Computed values

With r²SCAN on HSE06 geometries, we obtain for a Ti interstitial (Ti_i) in 4H-silicon carbide (P63mc, hexagonal) (4H polytype, charge 0, spin 1, about Cs symmetry, nucleus: Si with 4 C at 1.86 to 1.98 Å and 1 Ti at 2.45 Å, 2.45 Å from the atom with the most spin, mean of 2 alike) (remark: the ground state is unsure) a Voronoi spin population of the atom of 0.073 electrons. With HSE06, we obtain for substitutional Au paired with substitutional C (Au_Si–C_Si) in silicon (charge -1, spin 1, about C3v symmetry, nucleus: Si with 4 Si at 2.35 to 2.38 Å, 5.51 Å from the atom with the most spin, mean of 3 alike) a Voronoi spin population of the atom of 0.007 electrons, a net s-electron spin within the atom's projector augmented-wave sphere of 0.001 electrons and a p-orbital spin population in the atom's PAW sphere of 0.003 electrons. With DD-PBE0 on HSE06 geometries, we obtain for a P atom occupying a Si lattice site paired with the Si vacancy (P_Si–V_Si) in low quartz (silicon dioxide) (charge 0, spin 1/2, about C1 symmetry, nucleus: Si with 4 O at 1.60 to 1.61 Å, 4.16 Å from the atom with the most spin) a Voronoi spin population of the atom of 0.000 electrons. Calculations on Si on Hf's site next to a vacancy of O in monoclinic HfO2 (P21/c) (charge +1, spin 1/2, on the O site with 3 Hf at a mean 2.08 Å, about C1 symmetry, nucleus: Si with 4 O at 1.67 to 1.72 Å, part of the defect, 3.33 Å from the atom with the most spin) with r²SCAN on HSE06 geometries (remark: this charge is never the stable one) yield a Voronoi spin population of the atom of 0.011 electrons. Calculations on a C atom occupying a N lattice site paired with a C atom occupying a Si lattice site (C_N–C_Si) in beta-silicon nitride (charge 0, spin 1/2, on the N site with 3 Si at a mean 1.73 Å, about Cs symmetry, nucleus: Si with 3 N at 1.73 to 1.75 Å and 1 C at 1.86 Å, 1.86 Å from the atom with the most spin) with DD-PBE0 on HSE06 geometries yield a Voronoi spin population of the atom of 0.016 electrons. Calculations on the Zr vacancy (V_Zr) in HZO (Pc, monoclinic) (polar orthorhombic phase, Hf and Zr in alternate (001) planes, charge -3, spin 1/2, about C1 symmetry, nucleus: Hf with 7 O at 2.01 to 2.31 Å, 4.17 Å from the atom with the most spin) with r²SCAN on HSE06 geometries (remark: this charge is never the stable one) yield a Voronoi spin population of the atom of 0.007 electrons.